Within r2SCAN, the (11-20) facet of delafossite RhCuO2 (7.7-Å-thick slab) is found to have an ionization energy of 4.69 eV. The (11-20) facet of Al3P2As (P3m1) (3.9-Å-thick slab) was studied in RPBE+D3, where its ionization energy equals 5.84 eV.